Calculated properties

[r2SCAN meta-GGA] amorphous oxide of indium and gallium, metal atomic ratio 1:1 (remark: a learned potential made the glass): population of 4-fold Ga sites as a share of all Ga = 60 %, population of 5-fold Ga sites as a share of all Ga = 37 %, population of 6-fold Ga sites as a share of all Ga = 3 %